Simulation summary

- α-cristobalite SiO2(101) with 4.9 single silanols per nm², O atom (in C6H20HfN3O3Sn; bonded to Sn and Hf; accepting an H bond from O) of the adsorbed product of the step Hf-O-H* + Sn(NMe2)4 → Hf-O-Sn(NMe2)3* + HNMe2 (earlier: HfCl4 binds at O-H and loses Cl as HCl, then H2O replaces the grafted group's Cl with OH, releasing HCl (three times)), coverage 0.61 per nm²: HSE06 ΔSCF on r2SCAN+rVV10 geometries (remark: its lab check passed, but had no case like this; the product may have lower forms) core-level O 1s binding energy (from the vacuum level of the adsorbate-free surface, calibrated to one measured line) 535.81 eV, core-level O 1s binding-energy shift (relative to the substrate's own line) -2.14 eV